A substitutional vanadium impurity at the Hf site (site 1 of 2) in zirconium hafnium oxide ZrHf₃O₈ (space group P-4m2) (1-in-6 replacement) was studied in PW91, where its net spin moment of the cell equals 1 μB and its largest spin moment on one atom equals 0.998 μB.
The (11-20) surface of Ag-Cu-Al compound AgCuAl₂ (space group P-6m2) (t_film = 8.5 Å) was studied in DFT (PBEsol), where its density of states within about 0.2 eV of the Fermi level equals 0.359 states/eV per atom.
The (10-10) surface of Cs₂ZrF₆ (cesium hexafluorozirconate) (space group P-3m1) (t_film = 10.7 Å) was studied in HSE06@PBE, where its theoretical smallest direct gap equals 8.494 eV.
The (010) surface of CsI₃ (cesium triiodide) (space group Pnma) (t_film = 10.2 Å) was studied in PBE0@PBE, where its ionization energy equals 6.65 eV.